At the PBE level, ZrSnS3 (Pnma) shows a heat of formation of -1.13 eV/atom.
In experiments on ZrO2 (P21/c), the formation enthalpy is -258.2 kcal/mol (baddeleyite). According to PBE0, monoclinic ZrO2 (P21/c) has a heat of formation of -3.62 eV/atom.
According to HSE06, B19 TiPd has a heat of formation of -0.59 eV/atom.
According to LDA, BaCuTeF (P4/nmm) has a heat of formation of -2.03 eV/atom.